Computed values

With r2SCAN, we obtain for TiV₄Cr [P4/mmm, No. 123] an imaginary part of the dielectric constant due to interband transitions at 0.5 eV of 64, an imaginary part of the dielectric constant due to interband transitions at 0.75 eV of 44, an imaginary part of the dielectric constant due to interband transitions at 1 eV of 43, an imaginary part of the dielectric constant due to interband transitions at 1.25 eV of 35, an imaginary part of the dielectric constant due to interband transitions at 1.5 eV of 28 and an imaginary part of the dielectric constant due to interband transitions at 2 eV of 22.
Calculations on Mn2Ni3Pt2 [C2/m] with r2SCAN yield a total DOS at the Fermi energy calculated with SOC of 0.79 per eV per atom and a cohesive energy including spin-orbit coupling of 4.67 eV per atom.
With r2SCAN, we obtain for Sr2Ag2Al3 [C2/m] a worst-axis ρ0λ of 26.9 ×10⁻¹⁶ Ω m².
With r2SCAN, we obtain for AgPd₃O₆ [Cmmm, No. 65] a bulk modulus K of 196 GPa.
Calculations on BaAgAsSe3 [C2/m] with r2SCAN+rVV10 yield a shortest As–Se bond length of 2.33 Å, a shortest Ag–Se bond length of 2.60 Å and a shortest Ba–Se bond length of 3.23 Å.
With r2SCAN, we obtain for Sr₂Pt₃AuGa₄ [P-4m2, No. 115] a formation energy per atom of -0.86 eV per atom.
With r2SCAN, we obtain for Fr₃NdSb₂O₆ [P-3m1, No. 164] a VB1–VB2 splitting of 0.66 eV.
With r2SCAN, we obtain for K₄Ge₉O₂₀ [I4₁/a, No. 88] an electron effective mass of 0.43 m_e.
Calculations on Ti₅Co₆Pd [Cmmm, No. 65] with r2SCAN yield a free-carrier plasma frequency of 2.35 eV, a root-mean-square Fermi velocity of 2.35 ×10⁵ m/s, a λ × ρ0 of 22.1 ×10⁻¹⁶ Ω m², an ωp,min of 1.83 eV, a largest intraband plasma frequency of 2.75 eV and a resistivity × MFP along the best axis of 16.4 ×10⁻¹⁶ Ω m².
Calculations on MgZr₂Ga₉ [P4/mmm, No. 123] with r2SCAN yield a reflectivity at 450 nm of 69 %, a reflectivity at 550 nm of 66 %, a reflectivity at 633 nm of 69 % and a reflectivity at 650 nm of 69 %.
With r2SCAN, we obtain for ThCmO4 [I41/amd] an electron DOS mass mde of 12 m_e, an effective conduction band density of states (300 K) of 1.1e+21 per cm³, a gap to the next-higher conduction band in the same spin channel of 2.76 eV, an effective mass (holes) of 1.7 m_e, a hole DOS mass mdh of 4.9 m_e and an effective valence band density of states (300 K) of 2.7e+20 per cm³.
With r2SCAN+U, we obtain for Cu₂NiAsO₆ [C2/c, No. 15] an elastic stiffness C11 of 320 GPa, an elastic stiffness C12 of 65.3 GPa, an elastic stiffness C13 of 122 GPa, an elastic stiffness C22 of 164 GPa, an elastic stiffness C23 of 81.6 GPa and an elastic stiffness C33 of 313 GPa.